Calculated properties

We ran DFT-r2SCAN on GeO8SiSn2 (Imm2) and found that its hole mass (harmonic mean over directions) is 1.393 m_e.